Simulation summary

formula	system	functional	remark	long-range migration enthalpy Em from the ground-state site, q = +1 [eV]
interstitial H in amorphous InGaZnO4	168-atom sample no. 5	r²SCAN	a learned potential made the glass; the activation energy is too high, to judge by measurements	1.24